DFT results

1. Ti2N (P4_2/mnm, #136), Mo_i diffusion: DFT (r2SCAN) magnetic moment of the molybdenum atom in the minimum-energy configuration 0.0 μ_B, ΔV_rel (ground state) 14.1 Å^3, shortest Mo-Ti distance in the lowest-energy state 2.16 Å, shortest Mo-N distance in the lowest-energy state 2.30 Å
2. Ru (P6_3/mmc, #194), molybdenum as a solute on the (0001) face, Mo adatom bound to the close-packed B-type step ({111}-like microfacet), one atom per 8.1 Å of step, unreconstructed stepped (01-19) surface, alternating A- and B-type steps, average terrace width 10.5 Å: RPBE on rescaled PBEsol geometries atomic magnetic moment of molybdenum 0.0 μ_B
3. Cu (Fm-3m, #225), molybdenum as a solute on the (111) face, Mo_Cu substitution in the A-step edge row, unreconstructed (557) vicinal with 12.4 Å wide terraces, 1 Mo per 7.6 Å of step: r²SCAN+rVV10 on rescaled PBEsol geometries (remark: relaxed with another moment than this method's; a lower electronic state may be missing) atomic magnetic moment of molybdenum 2.8 μ_B
4. Ti2AlC (P63/mmc), Mo migration by the vacancy mechanism, on Al's site, paired with a vacancy of Al: DFT (r2SCAN) Mo magnetic moment at the saddle point 0.02 μ_B, relaxation volume at the saddle point -1.2 Å^3, shortest Mo-Ti interatomic distance at the saddle point 2.72 Å, shortest Mo-Al interatomic distance at the saddle point 2.77 Å
5. Ta2C (P-3m1, #164), vacancy-mediated Mo diffusion, substitutional on the Ta site, paired with V_Ta: DFT (r2SCAN) Mo magnetic moment at the saddle point 0.0 μ_B, relaxation volume at the saddle point -3.9 Å^3, shortest Mo-Ta interatomic distance at the saddle point 2.70 Å, shortest Mo-C interatomic distance at the saddle point 2.89 Å